Calculated properties

crystal	symmetry	observed	functional	remark	result
IrRhPd	P$\bar{3}$m1	-	LDA	-	average DOS within approximately ±0.2 eV of the Fermi level 1.296 states/eV per atom
pyrochlore calcium pyroantimonate	-	Ca2Sb2O7 (Imma): band gap 4.02 eV	r2SCAN	doubtful	theoretical widest gap in the density of states around E$_F$ 0.560 eV; theoretical HOMO-LUMO energy gap ΔE$_{HL}$ 0.560 eV